Calculated properties

## K2NaTiOF5 in I4mm, neutral K vacancy, 30-atom cell, from the pure elements
GGA-PBEsol results
E_form: 5.56 eV

## CaLaSe2 in P4/mmm
DFT-LDA results
electronic DOS in a window of about ±0.4 eV centered on the Fermi energy: 0.284 states/eV per atom

## intermetallic La3Ni in Pnma
r²SCAN results
electronic DOS in a window of about ±0.4 eV centered on the Fermi energy: 1.148 states/eV per atom

## hafnium nickel silicide HfNi2Si2 in I4/mmm, K_{Hf}, 1 out of 5
r²SCAN results
electronic DOS in a window of about ±0.4 eV centered on the Fermi energy: 0.560 states/eV per atom

## La6As2SeS3 in C2/m
WC results
electronic DOS in a window of about ±0.4 eV centered on the Fermi energy: 0.472 states/eV per atom

## Li2SiO3 (dilithium metasilicate) in Cmc21
PBE0@PBE results
calculated energy gap: 7.97 eV

## intermetallic VIr6Rh in P4/mmm
vdW-DF-C09 results
electronic DOS in a window of about ±0.4 eV centered on the Fermi energy: 0.940 states/eV per atom

## Sr3AsSb(100) in Pmmn, 4.7 Å slab
HSEsol results
E_vac − E_VBM: 3.01 eV

## intermetallic HfZn8(110) in I4/mmm, 11.7 Å slab
r²SCAN results
avg. NN distance r_NN: 2.665 Å
separation of the film's two opposite outermost atomic planes: 9.991 Å
smallest interatomic separation: 2.602 Å

## SrSc2O4 (strontium scandate) in Cmcm, neutral V_{O} (next to 4 Sc), calculated in a cell of 42 atoms
r²SCAN results
average nearest-neighbor outward relaxation at the defect site: 0.062 Å
max. displacement of host atoms: 0.064 Å

## CsKNa2Mg4Bi4 in I4mm
DFT-LDA results
remark: doubtful: the gap is so narrow that the bands may be inverted
harmonic mean of the directional hole effective masses: 0.407 mₑ

## Ga2SSe2(010) in Cm, 11.3 Å slab
HSE12s results
E_vac − E_VBM: 6.69 eV

## CaMgAg4 in F-43m
r²SCAN results
unit cell dimension a: 7.899 Å

## WTi5C4Si2 in P3m1
r²SCAN results
unit cell dimension a: 3.070 Å
lattice parameter c: 17.53 Å

## intermetallic Ag2Cu(110) in P4/nmm, 8.0 Å slab
HSE results
electronic DOS in a window of about ±0.2 eV centered on the Fermi energy: 0.250 states/eV per atom

## Pd3Te2 in Cmcm, Pt substituting for Pd (9-fold site), 16.7% Pt
r2SCAN+SOC results
electronic DOS in a window of about ±0.4 eV centered on the Fermi energy: 0.502 states/eV per atom

## GaAl7As4Sb4 in R3m, neutral Ga_{Al} (site 3 of 7), pure-element reservoirs, 48-atom supercell
PET-OMat-S (machine-learned potential) results
E_form: 0.08 eV

## Ba6O5F in C2/m
r²SCAN results
calculated energy gap: 0.00 eV

## intermetallic Zn3Ga5 in R-3m, neutral V_{Zn}, Ga-rich environment, 32 atoms per supercell
r²SCAN results
E_form: 0.39 eV

## BaAu2SiSe4 in I222, Ga_{Si}, 1 out of 4
GGA-PBEsol results
substitution energy E_sub: -0.19 eV

## strontium lead sulfide Sr4PbS5 in I4/mmm
GGA-PBEsol results
stiffness matrix element C13: 18.44 GPa
stiffness matrix element C33: 126.2 GPa
stiffness matrix element C44: 22.61 GPa
isotropic Poisson ratio (VRH): 0.248
polycrystalline longitudinal elastic wave velocity v_l: 4.677 km s⁻¹
polycrystalline transverse sound velocity: 2.708 km s⁻¹

## Pb4S2TeSe, sheet
GGA-PBEsol results
harmonic mean of the directional hole effective masses: 0.231 mₑ
mixing enthalpy ΔH_mix with respect to Pb2SSe and Pb2STe in the same 2D structure: 1.197 meV per atom

## La8SbP3Te4 in R-3m, neutral V_{P}, calculated in a cell of 32 atoms
r2SCAN+SOC results
electronic DOS in a window of about ±0.4 eV centered on the Fermi energy: 0.492 states/eV per atom

## intermetallic HfTiZnGa(100) in I-4m2, 4.1 Å slab
HSE results
calculated energy gap: 0.00 eV